Calculated properties

WMoC (P-3m1, #164), (10-10) face, thickness t = 7.9 Å by LDA (remark: doubtful: it includes the strain energy of another functional's geometry) => surface formation energy 3.6 J m⁻²